First-principles data

According to r²SCAN, Ti2Ni2Cu3 in C2/m has a CIE L* of 79, a CIE 1976 a* coordinate of -1, a b* of -1 and a chroma C* of 2.
At the r2SCAN+U level, Rb2NiPd3F12 in C2 shows an electron effective mass for density of states calculations of 12 m0, an effective density of states for electrons at T = 300 K of 1.1e+21 cm⁻³, a separation between the lowest conduction band and the next one of the same spin of 0.01 eV, a hole eff. mass of 3.1 m0, an effective hole mass for density of states calculations of 6.6 m0 and a 300 K effective density of valence-band states NV of 4.3e+20 cm⁻³.
According to r²SCAN, Mg2Ir5B2P in P4/mbm has an electronic density of states N(EF) with SO coupling of 0.26 per eV per atom and an E_coh with spin-orbit coupling of 5.62 eV atom⁻¹.
According to r²SCAN, Li2MnPoO6 in Pnn2 has an electron effective mass along c of 1.6 m0, a me* along b of 2.6 m0 and a me* along a of 3.9 m0.
According to r²SCAN, Co2VSe4 in Cm has a V/N of 17.2 Å3/atom.
According to r²SCAN, Tl2Pd3(P2O7)2 in Imma has a computed minimum direct energy gap of 1.80 eV and a computed band-gap energy (incl. SOC) of 1.70 eV.
According to r2SCAN+rVV10, NaCmTe2 in R-3m has an electron effective mass for density of states calculations of 1.0 m0, an effective density of states for electrons at T = 300 K of 2.5e+19 cm⁻³, a separation between the lowest conduction band and the next one of the same spin of 0.35 eV, a hole eff. mass of 0.65 m0, an effective hole mass for density of states calculations of 0.92 m0 and a 300 K effective density of valence-band states NV of 2.2e+19 cm⁻³.
According to r²SCAN, Mg8Au2In3 in Cmmm has an average Bader volume per Mg atom of 8.3 Å³, an average Bader volume per Au atom of 52.3 Å³ and an average Bader volume per In atom of 42.6 Å³.